DFT results

compound & functional & remark & result \\
\hline
Pb3Ti on amorphous ZrO2 & DFT (r2SCAN) & a learned potential made the glass; this method failed a lab check: effective work function on HfO₂ & WF_eff 3.842 eV \\
interface between crystalline Ti$_3$AlN$_4$ and amorphous Al$_2$O$_3$, with 2 O/nm² at the interface & DFT (r2SCAN) & a learned potential made the glass; this method failed its lab check & WF_eff 4.186 eV \\
interface between crystalline Zr$_3$AlN$_4$ and amorphous HfO$_2$ & DFT (r2SCAN) & a learned potential made the glass; this method failed its lab check & WF_eff 4.916 eV \\
interface between largely disordered RuZr and amorphous HfO$_2$, with 2 O/nm² at the interface & DFT (r2SCAN) & a learned potential made the glass; this method failed its lab check & WF_eff 3.880 eV \\
interface between crystalline Hf$_3$TiN$_4$ and amorphous HfO$_2$, with 7 O/nm² at the interface & DFT (r2SCAN) & a learned potential made the glass; this method failed its lab check & WF_eff 4.467 eV \\
largely disordered IrSr on amorphous Al2O3 with 7 O/nm² between them & DFT (r2SCAN) & a learned potential made the glass; this method failed its lab check & WF_eff 3.547 eV \\
interface between LaNb and amorphous SiO$_2$ & DFT (r2SCAN) & a learned potential made the glass & WF_eff 3.080 eV; workfunction of the detached gate metal 2.684 eV \\
interface between crystalline AlTa and amorphous ZrO$_2$, with 2 O/nm² at the interface & DFT (r2SCAN) & a learned potential made the glass; this method failed its lab check & WF_eff 3.816 eV \\
interface between PtSb and amorphous Al$_2$O$_3$ & DFT (r2SCAN) & a learned potential made the glass; this method failed a lab check: effective work function on HfO₂ & WF_eff 4.815 eV \\
Ag3Zn on amorphous HfSiO4 & DFT (r2SCAN) & a learned potential made the glass; this method failed a lab check: effective work function on HfO₂ & WF_eff 4.098 eV \\
largely disordered Al3Lu on amorphous ZrO2 with 4.5 O/nm² between them & DFT (r2SCAN) & a learned potential made the glass; this method failed its lab check & WF_eff 3.695 eV \\
interface between MoPt and amorphous SiO$_2$ & DFT (r2SCAN) & a learned potential made the glass & WF_eff 4.577 eV; workfunction of the detached gate metal 4.588 eV; W$_{sep}$ (unrelaxed) 0.990 J m-2 \\